First-principles data

Compound & Space group & Case & Method & Remark & Step formation energy E_step per unit cell along the step [meV] & E_step per unit length [meV/Å] \\
\hline
Co & P6₃/mmc, #194 & ledge along [12̄10] characteristic of vicinal planes tilted towards (101̄0) from the (101̄1) face, monolayer-high step on the unreconstructed (303̄2) vicinal surface, 12.5 Å wide terraces with closely spaced top two planes, edge termination second lowest in PBEsol energy, with 6-fold coordinated Co as its least coordinated atom & DFT (PBEsol) & the same calculation in r2SCAN+rVV10 missed its lab check; depends on the convention for the terraces' area, here their perpendicular projection & 499 & 203.3 \\